First-principles data

m-hafnium oxide, substitutional tellurium on the oxygen site, O site, CN = 3 (Hf), d_avg = 2.08 Å, M = 0 μB (q = +2), 1 μB (q = +1) by r2SCAN + one-dimensional multiphonon theory with HSE06 coupling (remark: it has rearranged away from the named sites; one charge is never the lowest (negative U); from an extrapolated curve; other routes probably dominate; depends on where the coupling is taken; such values missed their lab check badly, and real capture can be far faster) → electron-capture cross section of the +2 charge state at room temperature, direct multiphonon process 7.9e-19 cm²